DFT results

Within ωB97X-D3(BJ), GeH4 + Al(CH3)2Cl → GeH3Cl + AlH(CH3)2 (gas-phase ligand exchange) is found to have a Ge-Cl distance (new bond in the first product) of 2.15 Å, a Ge-Cl Mayer bond order (new bond in the first product) of 1.01, a Hirshfeld charge on the Ge in the first product of 0.33 e, a Al-H distance (new bond in the second product) of 1.59 Å, a Al-H Mayer bond order (new bond in the second product) of 0.94 and a Hirshfeld charge on the Al in the second product of 0.55 e.
Within ωB97X-D3(BJ), the TS of the ligand exchange GeH2Cl2(g) + BH3(g) → GeH3Cl(g) + BH2Cl(g) (via the spin-singlet route) is found to have a Ge-Cl distance (breaking bond) of 2.35 Å, a Ge-Cl Mayer bond order (breaking bond) of 0.58, a B-H distance (breaking bond) of 1.25 Å, a B-H Mayer bond order (breaking bond) of 0.63, a Ge-H distance (forming bond) of 1.86 Å and a Ge-H Mayer bond order (forming bond) of 0.31.
Within ωB97X-D3(BJ), the homogeneous gas-phase protolytic reaction between GeCl3F and HF producing GeCl2F2 and HCl is found to have a Ge-Cl distance (reacting bond in the first reactant) of 2.10 Å, a Ge-Cl Mayer bond order (reacting bond in the first reactant) of 1.13, a Hirshfeld charge on the Ge in the first reactant of 0.49 e, a H-F distance (reacting bond in the second reactant) of 0.93 Å and a H-F Mayer bond order (reacting bond in the second reactant) of 0.97.